Task: estimate the r2SCAN+D3(BJ) result for TeSe2 (R-3m) (+1.5% uniaxial strain along [1-100], other dimensions held).
Answer: strain energy per atom 1.470 meV/atom and σ_uniaxial (tensile > 0) 1.186 GPa

Task: estimate the PBEsol result for BN (F-43m) (+2.4% uniaxial strain along [001]).
Answer: strain energy per atom 7.172 meV/atom and σ_uniaxial (tensile > 0) 17.47 GPa

Q: What does rVV10 give for Mo2S2SeTe (Cm) ((100) biaxial strain, ε = +1%)?
A: The strain energy per atom is 2.541 meV/atom and the mean in-plane normal stress in the tension-positive convention is 1.917 GPa.

Q: What does PET-OMat-S (machine-learned potential) give for PtRuZrSc (F-43m) ((001) biaxial strain, ε = -1%)?
A: The strain energy per atom is -0.006 meV/atom and the mean in-plane normal stress in the tension-positive convention is -0.014 GPa.

Q: What does PBEsol give for β-Si3N4 (P63/m) (+2% uniaxial strain along [0001], other dimensions held)?
A: The strain energy per atom is 6.695 meV/atom and the σ_uniaxial (tensile > 0) is 10.06 GPa.

Task: estimate the r2SCAN+D4 result for rhombohedral Bi2Te3 (R-3m) (-3.6% uniaxial strain along [1-100]).
Answer: strain energy per atom 7.438 meV/atom and σ_uniaxial (tensile > 0) -1.815 GPa

Task: estimate the PBEsol result for Sr2PtAl (R3m) (+2% uniaxial strain along [11-20]) (remark: doubtful).
Answer: strain energy per atom 0.818 meV/atom

Q: What does PBEsol+D3 give for wurtz-stannite CdAg2SiS4 ((010) biaxial strain, ε = -0.8%)?
A: The strain energy per atom is 0.571 meV/atom and the mean in-plane normal stress in the tension-positive convention is -0.548 GPa.